Calculated properties

coincidence interface of Mo(110) with N-terminated wurtzite AlN(000-1), 6:5 supercell match, relative rotation 19.5°, with the strain (1.4% and -0.6%) applied to AlN by r²SCAN (remark: an idealized interface) -> lowest formation energy of an interfacial Mo vacancy (against bulk Mo) 0.63 eV, lowest formation energy of an interfacial Mo interstitial (against bulk Mo) 4.67 eV
the reaction CCF3* → CCF2* + F* on Ir(111) by RPBE//rev-vdW-DF2 -> activation energy from the adsorbed reactant 1.31 eV
the reaction Hacac* → acac* + H* on Cu(111), Hacac: acetylacetone (enol), acac: acetylacetonate by harmonic transition-state theory on RPBE//rev-vdW-DF2 -> log10 k$_{b}$ (s⁻¹ per site, unit coverages) at 300 °C 5.2, log10 of the reactive sticking coefficient at 300 °C -18.9
gas-phase dissociative electron attachment e⁻ + HfCl(NMe2)3 → HfCl(NMe2)2⁻ + NMe2 by ωB97M-V//ωB97X-D3(BJ) (remark: not checked against measurements) -> thermodynamic threshold energy at 0 K 3.76 eV
gas-phase reaction GaBr3(OMe2) → GaBr3 + Me2O by a collision-limit estimate on r2SCAN-D4//PBE0-D3(BJ) (remark: not checked against measurements) -> upper limit of log10 k∞ (k∞ in s⁻¹) at 200 °C 8.0, upper limit of log10 k∞ (k∞ in s⁻¹) at 300 °C 9.7, upper limit of log10 k∞ (k∞ in s⁻¹) at 400 °C 10.9
Si-alloyed anatase TiO$_{2}$ with 1 Si on the Ti sublattice per 8 formula units, 0% biaxially strained (001) film, P-42m structure, axes as in the parent anatase cell, a ≤ b, single-domain fixed-strain response at 0 K by GGA-PBEsol (remark: the same calculation in r2SCAN+rVV10 missed its lab check) -> isotropic average of the static dielectric tensor 38.8, static dielectric constant ε$_{s}$ normal to the film plane 25.2, zero-frequency relative permittivity along a 45.6, total (electronic + ionic) dielectric constant along b 45.6, static relative permittivity along the c axis 25.2
gas-phase protolysis Ni(acac)2 + CH3OH → Ni(CH3O)(acac) + Hacac, Hacac: acetylacetone (enol), acac: acetylacetonate by ωB97X-D3(BJ) (remark: a ground state's spin is unsure) -> entropy change of the reaction at 298 K and 1 bar 27.5 J/(mol K), ΔZPVE from reactants to products 0.7 kJ/mol
Si(111), with one H on each top Si atom, etch step (*Si)SiH2Cl + HF(g) + H2O(g) → *SiH + H2O(g) + SiH2ClF(g) (HF breaking the last Si-Si back bond, with H2O as the proton's relay), 1.15 nm² cell by transition-state theory on HSE06-D3(BJ)//r2SCAN+rVV10 with a ωB97M-V cluster correction (remark: r2SCAN+rVV10 missed its lab check on barriers) -> decadic logarithm of the barrier-crossing rate constant in s⁻¹ from the adsorbed state at 25 °C -7.9, decadic logarithm of the barrier-crossing rate constant in s⁻¹ from the adsorbed state at 250 °C -0.2, decadic logarithm of the barrier-crossing rate constant in s⁻¹ from the adsorbed state at 600 °C 3.8
HCN* → CH* + N* on the Si-terminated tetragonal WSi$_{2}$(112) surface by r2SCAN+rVV10//rev-vdW-DF2 (remark: the same calculation in rev-vdW-DF2 missed its lab check; the surface itself rearranges) -> activation energy from the adsorbed reactant 0.99 eV, TS energy vs. gas-phase reactant -0.79 eV
gas-phase dissociation In(tBu)3⁺ → In(tBu)2 + tBu⁺ by ωB97M-V//ωB97X-D3(BJ) (remark: not checked against measurements) -> ΔE$_{diss}$(0 K) 1.91 eV
monoclinic hafnium dioxide, magnesium dopant on a hafnium site (Mg$_\text{Hf}$), q = -2, n$_{def}$ = 1 × 10²⁰ cm⁻³, no scattering by free carriers by PBEsol (partly with r2SCAN force constants) + T-matrix and Boltzmann transport (remark: the same calculation in r2SCAN missed its lab check on dopants that give free carriers; the defect's scattering is probably a little low; the host's anharmonic force constants fit less well than usual) -> mode-averaged phonon-defect scattering rate at 1.5 THz with only the interatomic force constants (IFCs) perturbed 8.0 ns⁻¹, mode-averaged phonon-defect scattering rate at 2 THz with only the interatomic force constants (IFCs) perturbed 69 ns⁻¹, mode-averaged phonon-defect scattering rate at 3 THz with only the interatomic force constants (IFCs) perturbed 82 ns⁻¹, mode-averaged phonon-defect scattering rate at 4 THz with only the interatomic force constants (IFCs) perturbed 61 ns⁻¹, mode-averaged phonon-defect scattering rate at 6 THz with only the interatomic force constants (IFCs) perturbed 78 ns⁻¹, mode-averaged phonon-defect scattering rate at 8 THz with only the interatomic force constants (IFCs) perturbed 73 ns⁻¹
InS$_{2}$Ta [P-6m2, hexagonal], geometry optimized at the r²SCAN level by r2SCAN + Boltzmann transport with a constant mean free path (remark: this method missed its lab check; so anisotropic that a polycrystal's value can lie far from the mean) -> apparent carrier concentration from the magnitude of the mean Hall coefficient at 295 K 1.46 ×10²² cm⁻³, Hall mobility per nm of mean free path at 295 K 1.98 cm²/Vs
O* + HI* → I* + OH* on Co(0001) by harmonic transition-state theory on optB88-vdW//rev-vdW-DF2 (remark: the same calculation in rev-vdW-DF2 missed its lab check on barriers; no saddle, as the path falls straight to the products) -> log10 of the forward rate constant in s⁻¹ at 200 °C, per site at unit coverages 12.6, log10 of the forward rate constant in s⁻¹ at 300 °C, per site at unit coverages 12.6, log10 of the forward rate constant in s⁻¹ at 400 °C, per site at unit coverages 12.6, log10 k$_{b}$ (s⁻¹ per site, unit coverages) at 300 °C -1.5
gaseous CrO2Cl, name: chlorodioxochromium by ωB97M-V//ωB97X-D3(BJ) -> Cr 3d contribution to the orbital occupied by the extra electron at the optimized anion geometry 53 %, O 2p contribution to the orbital occupied by the extra electron at the optimized anion geometry 31 %, Cl 3p contribution to the orbital occupied by the extra electron at the optimized anion geometry 10 %, portion of the geometry-optimised anion's extra-electron orbital falling outside the shells occupied in the free atoms 6 %, rms radius of the anion orbital holding the extra electron after geometry relaxation 1.4 angstrom
gaseous GeMe3(Me-amd), name: (N,N'-dimethylacetamidinato)trimethylgermane by ωB97M-V//ωB97X-D3(BJ) (remark: not checked against measurements) -> IP_vert 7.54 eV, adiabatic ionization energy 7.19 eV
neutral He atom interacting with a neutral S atom in vacuum, lowest-lying electronic state obtained by scalar-relativistic r2SCAN -> relative energy E$_{rel}$ of the second-lowest vs. the lowest electronic configuration found at 1.5 Å 0.82 eV, relative energy E$_{rel}$ of the second-lowest vs. the lowest electronic configuration found at 1.6 Å 0.16 eV, relative energy E$_{rel}$ of the second-lowest vs. the lowest electronic configuration found at 1.8 Å 0.77 eV, relative energy E$_{rel}$ of the second-lowest vs. the lowest electronic configuration found at 2 Å 0.70 eV, relative energy E$_{rel}$ of the second-lowest vs. the lowest electronic configuration found at 2.2 Å 0.39 eV, relative energy E$_{rel}$ of the second-lowest vs. the lowest electronic configuration found at 2.4 Å 0.22 eV
amorphous Ga2O3, Ga atom (bonded to 5 O at 1.81 to 2.09 Å), defect-free, quenched sample 3 by LAK on r2SCAN geometries (remark: such values missed their lab check; a learned potential made the glass) -> quadrupole interaction constant C_Q of the ⁷¹Ga nucleus -23.6 MHz
gas-phase reaction Rh(allyl)(cod) + H2 → RhH(cod) + propene, cod: 1,5-cyclooctadiene by CCSD(T)//PBE0-D3(BJ) (remark: not checked against measurements) -> reaction enthalpy ΔH$_{r}$ at T = 298 K 115.1 kJ/mol
the gas-phase dissociative ionization e⁻ + H2O2 → OH⁺ + OH + 2 e⁻, parent molecule: hydrogen peroxide by r2SCAN-D4//ωB97X-D3(BJ) -> thermodynamic threshold energy at 0 K 14.92 eV
SrTiO$_{3}$-based perovskite alloy with 1 Ta on the Ti sublattice and 1 N on the O sublattice per 4 formula units, relaxed to zero stress, lowest-energy configuration sampled, SG P4 by DD-PBE0 on r2SCAN+rVV10 geometries (remark: not checked against measurements) -> theoretical electronic band gap 2.97 eV
wurtzite GaN with B on 8.33% of the cation sites, (0001) film at 0% biaxial strain, one quasi-random Ga44B4N48 cell, single domain by r²SCAN (remark: the same calculation in r2SCAN+rVV10 missed its lab check) -> d$_{33}$,f along the film normal 1.25 pm/V
BN [F-43m], Mo on B's site by r²SCAN (remark: the spin is unsure) -> number of unpaired electrons in the +2 charge state 1, number of unpaired electrons in the +1 charge state 2, number of unpaired electrons in the 0 charge state 1, number of unpaired electrons in the -1 charge state 0.0, on-site magnetic moment of Mo in the +2 charge state, integrated over the PAW sphere 0.83 μB, on-site magnetic moment of Mo in the +1 charge state, integrated over the PAW sphere 1.66 μB
β-Si3N4(0001) with 6.0 NH2 and 6.0 NH per nm², band of the rock of CH3 bonded to Si (the highest in wavenumber of 4 such; 2 modes per cell) at the reacting site after the step N-H* + SiMe3(NMe2) → N-SiMe2(NMe2)* + CH4, 1.5 nm² cell by GGA-PBEsol (remark: not checked against measurements; the product may have lower forms; rough, from few k-points) -> I$_{IR}$ per cell (in-plane, x + y) 240 km/mol
amorphous oxide of In and Zn in the atomic ratio 1:3, O atom (bonded to 1 In and 3 Zn; 3.93 Å from the defect) at an O vacancy (charge +2; the missing O was bonded to 1 In and 3 Zn; nearest metals In at 2.1 Å, Zn at 2.3 Å, Zn at 2.7 Å, Zn at 3.1 Å and Zn at 3.2 Å) by LAK on r2SCAN geometries (remark: such values missed their lab check; a learned potential made the glass) -> ¹⁷O quadrupole coupling constant (C_Q) 2.74 MHz
alpha-cristobalite SiO$_{2}$ (101) surface, single silanol coverage 4.9 /nm², reaction O-Mo(NMe2)3* → O-Mo(NMe2)(NMeCH2)* + HNMe2 (hydrogen transfer between ligands; following O-H* + Mo(NMe2)4 → O-Mo(NMe2)3* + HNMe2; the grafted Mo is bonded to one O of the surface), surface cell area 1.63 nm² by transition-state theory on ωB97M-V//r2SCAN+rVV10 (remark: not checked against measurements; a spin crossing wasn't calculated) -> log10 of the rate coefficient for crossing the barrier, in s⁻¹, at 100 °C -6.3, log10 of the rate coefficient for crossing the barrier, in s⁻¹, at 200 °C -2.4, log10 of the rate coefficient for crossing the barrier, in s⁻¹, at 300 °C 0.2, log10 of the rate coefficient for crossing the barrier, in s⁻¹, at 400 °C 2.0
one Ag atom on free-standing monolayer h-BN with a six-atom hole (one ring), where it lands, in a periodic sheet of 66 atoms by HSE06+rVV10 on r2SCAN+rVV10 geometries -> absolute HOMO level on the vacuum scale, atom side -4.30 eV, LUMO energy relative to the vacuum level on the atom's side -2.82 eV
amorphous 3:1:1 indium-gallium-zinc oxide, O atom (bonded to 1 In, 1 Ga and 2 Zn; 2.92 Å from the defect) at an O vacancy holding one H (charge +1; as H on metal; the missing O was bonded to 2 In and 1 Zn; nearest metals In at 1.8 Å, Zn at 1.9 Å, In at 2.1 Å, In at 3.3 Å and Zn at 3.4 Å) by LAK on r2SCAN geometries (remark: such values missed their lab check; a learned potential made the glass; includes a lasting rearrangement of the glass) -> ¹⁷O quadrupole coupling constant (C_Q) -3.24 MHz
intermediate formed when H₂ oxidatively adds to RhCl(PF₃)₂ in the gas phase to afford RhH₂Cl(PF₃)₂, singlet state, old and new bonds both present by PBE0-D3(BJ)//ωB97X-D3(BJ) (remark: not checked against measurements) -> ΔH_298 with respect to the isolated reactants -45.7 kJ/mol
polar orthorhombic (Pca21) HfO$_{2}$ with Sc on 12.5% of the cation sites and compensating vacancies on 3.12% of the O sites, (001) thin film under -2% biaxial strain, one quasirandom Hf$_{28}$Sc$_{4}$O$_{62}$ supercell by r2SCAN+rVV10 -> effective CN of Sc 6.2, mean bond length at Sc sites 2.109 angstrom, effective CN of Hf 6.7, mean bond length at Hf sites 2.109 angstrom, effective CN of O 3.4, mean bond length at O sites 2.109 angstrom
hydrogen-covered 4H-SiC(0001), neutral P atom on Si's site, surface cell area 0.98 nm² by RPBE//r2SCAN+rVV10 (remark: r2SCAN+rVV10 missed its lab check) -> segregation energy from the fifth atomic layer to the top atomic layer (negative if favourable) -0.26 eV, energy of segregation to atomic layer 3 from atomic layer 5 (negative values favor segregation) -0.06 eV, segregation energy from the fifth atomic layer to the top atomic layer, with that site's H gone to the gas as ½ H2 (negative if favourable) -1.30 eV
adsorbed TiBr$_{4}$ on the Al-terminated γ-TiAl(110) surface by r2SCAN+rVV10//rev-vdW-DF2 (remark: the same calculation in rev-vdW-DF2 missed its lab check; the slab's lower magnetic state isn't used) -> ΔE$_{ads}$ (negative for stable adsorption) -2.56 eV, formation energy E$_{f}$ with respect to solid titanium and gaseous HBr and H$_{2}$ -7.72 eV
SiH$_{2}$Cl$_{2}$/RuAl(110) adsorption system with a bare substrate, coverage 1.00 per nm², reacted: split into SiCl (on Ru), 2 × H (on Ru) and Cl (on Al and Ru), 2 Si-H and 1 Si-Cl bonds opened by vdW-DF2 (remark: the same calculation in r2SCAN+rVV10 missed its lab check; other products may be lower) -> E$_{ads}$ for reactive adsorption from the gas phase (negative if exothermic) -2.37 eV